Simulation summary

Crystal  Symmetry  Method  Bulk modulus [GPa]
RhIrCu2B2  Cc  DFT-r2SCAN  202